DFT results

DFT-r2SCAN run on Y2CuSn6 in Cmmm, (151) surface finished: specific surface energy = 0.81 J m⁻²
r2SCAN+rVV10 run on NdW6Se8 in R-3 finished: mass per unit volume = 10.04 g/cm³, energy relative to competing phases = 158 meV atom⁻¹, electronic density of states at the Fermi level N(EF) = 0.47 per eV per atom
DFT-r2SCAN run on CdMgO₂ in Pna2₁, (100) slab finished: IP = 5.69 eV
DFT-r2SCAN run on BiSbO₄ in P1̄ finished: r2SCAN Boltzmann-transport lattice thermal conductivity κl along the best-conducting direction at room temperature = 3.04 W/(m·K)